Formula & Symmetry & Case & Theory & Remark & Result \\
\hline
BaSr$_2$Ca$_4$ & P3m1 & - & DFT-r2SCAN & - & volume 49.6 Å³/atom \\
FePd$_2$Cu & P4/mmm & (110) surface plane, t$_{film}$ = 7.7 Å & DFT-r2SCAN & - & surface energy 1.78 J/m2 \\
Ag$_3$Cu$_2$ & P4mm & - & DFT-r2SCAN & - & volume 15.0 Å³/atom \\
LaMoCuAl$_5$ & C2 & - & DFT-PBEsol & - & lattice constant a 8.480 Å; lattice constant b 9.830 Å; lattice constant c 3.945 Å; density 4.944 g/cm³; mean distance to the nearest neighbour 2.571 Å; mean distance from Mo to its 7 nearest neighbours 2.586 Å \\
PdP$_2$S$_6$ & C2 & two-dimensional crystal, 3-layer & rev-vdW-DF2 & - & electron affinity 5.57 eV \\
InMnF$_3$ & Ama2 & - & DFT-r2SCAN & not the ground state & net moment 1.00 μB/atom \\
Y$_4$CoNi$_2$Ga & Pmm2 & - & DFT-r2SCAN & - & energy of formation -0.37 eV/atom \\
Ta$_2$VRu$_5$ & Pbam & (100) surface plane, t$_{film}$ = 5.3 Å & DFT-PBEsol & - & calculated band gap 0.00 eV \\